DFT results

## Pb5STe4 (I4/mmm)
PBE results
volume per atom: 33.9 Å³ per atom